Cu2CdSiTe2Se2 (space group C2)
functional: r²SCAN with spin-orbit coupling
r2SCAN overall share of valence-band-edge spins along a single axis: 98 %
spin splitting at the bottom of the conduction band with the r2SCAN meta-GGA: 0.000 meV
linear spin-splitting coefficient at the conduction band minimum (r2SCAN): 0.30 eV Å
proportion of Rashba-type spin texture at the CB edge calculated with r²SCAN: 84 %
r²SCAN single-axis weight of the spin polarisation at the bottom of the conduction band: 70 %
overall single-axis fraction of the CBM spin texture (r2SCAN): 70 %

Ag2InAlSe4 (space group I-4)
functional: r²SCAN with spin-orbit coupling
r2SCAN overall share of valence-band-edge spins along a single axis: 50 %
spin splitting at the bottom of the conduction band with the r2SCAN meta-GGA: 0.000 meV
linear spin-splitting coefficient at the conduction band minimum (r2SCAN): 0.05 eV Å
proportion of Rashba-type spin texture at the CB edge calculated with r²SCAN: 0.00 %
valence-band-edge valley splitting calculated with r²SCAN: 0.000 meV